Q: What does HSE06 give for Ta5NbMo6 in Immm?
A: The DOS near E_F (about ±0.4 eV) is 0.639 states/eV per atom.

Q: What does HSE06 give for IrRhIn2 in P4/mmm?
A: The DOS near E_F (about ±0.4 eV) is 0.323 states/eV per atom.

Q: What does r²SCAN give for ZnTi2N in P63/mmc, no. 194?
A: The DOS near E_F (about ±0.4 eV) is 0.492 states/eV per atom.

Q: What does PBEsol give for the neutral Vac_{P} defect (6-fold site) in Co6MnP4 in P-6m2, no. 187 (33-site supercell)?
A: The DOS near E_F (about ±0.4 eV) is 0.663 states/eV per atom, the DOS spin polarization near E_F is -24.95 %, the total spin magnetic moment of the cell is 15.02 μ_B and the largest atomic spin magnetic moment is 3.621 μ_B.

Q: What does PBEsol give for the neutral Vac_{O} defect in SnLa2CaO in P4/mmm, no. 123 (30-site supercell)?
A: The DOS near E_F (about ±0.4 eV) is 0.784 states/eV per atom.

Task: estimate the r²SCAN-L result for TiRuIrSn in I-4m2.
Answer: DOS near E_F (about ±0.4 eV) 0.359 states/eV per atom

Q: What does PBEsol give for the N_{C} defect in rhombohedral Ni3C (sublattice concentration 1/8)?
A: The DOS near E_F (about ±0.4 eV) is 0.636 states/eV per atom.

Task: estimate the LDA result for CuCa3N2O in P4/mmm, no. 123.
Answer: DOS near E_F (about ±0.4 eV) 0.441 states/eV per atom

Q: What does vdW-DF2 give for Zn substituting for Co in Heusler MnCo2Si in Fm-3m (1 in 16)?
A: The DOS near E_F (about ±0.4 eV) is 0.407 states/eV per atom, the DOS spin polarization near E_F is 46.58 %, the total spin magnetic moment of the cell is 39 μ_B and the largest atomic spin magnetic moment is 2.920 μ_B.

Q: What does r²SCAN+SOC give for the neutral Vac_{Hf} defect in ZrHfCGe in P-6m2, no. 187 (32-site supercell)?
A: The DOS near E_F (about ±0.4 eV) is 0.297 states/eV per atom.

Task: estimate the r²SCAN result for the neutral Pd_{Zn} defect (next to 2 Pd and 10 Zn) in Zn7Pd in Fm-3m, no. 225 (32-site supercell).
Answer: DOS near E_F (about ±0.4 eV) 0.218 states/eV per atom

Task: estimate the r²SCAN-L result for FeTi3 in Pm-3n, no. 223.
Answer: DOS near E_F (about ±0.4 eV) 1.688 states/eV per atom

Q: What does PBEsol give for the neutral Vac_{Y} defect (next to 1 Cu, 2 Se and 3 Te) in CuY8Te4Se3 in R-3m, no. 166 (32-site supercell)?
A: The DOS near E_F (about ±0.4 eV) is 0.484 states/eV per atom.

Q: What does PBEsol give for the neutral Si_{C} defect in AuNb4SiC2 in P-6m2, no. 187 (32-site supercell)?
A: The DOS near E_F (about ±0.4 eV) is 0.532 states/eV per atom.

Q: What does PBEsol give for the neutral Vac_{Ru} defect (site 1 of 3) in Al6CoRu5 in P4/mmm, no. 123 (24-site supercell)?
A: The DOS near E_F (about ±0.4 eV) is 0.699 states/eV per atom.

Task: estimate the optB88-vdW result for the W_{Ta} defect in Ta2ScK3O9 in P-3m1, no. 164 (sublattice concentration 1/6).
Answer: DOS near E_F (about ±0.4 eV) 0.484 states/eV per atom